Simulation summary

formula  case  functional  remark  intensity-weighted ⟨ν̃_harm⟩ [cm-1]  harmonic band position after H → D exchange [cm-1]
low-cristobalite SiO<sub>2</sub>(101) (single-silanol coverage: 4.9 nm⁻²)  band of the umbrella of CH3 bonded to O (2 modes per cell) at the reacting site after the step O-Hf(OMe)3* + H2O → O-Hf(OH)(OMe)2* + MeOH (earlier: Hf(OMe)4 monomer binds at O-H and loses OMe as MeOH), simulation cell of 1.6 nm²  r2SCAN+rVV10  such values missed their lab check in r2SCAN+rVV10; the product may have lower forms  1473  1096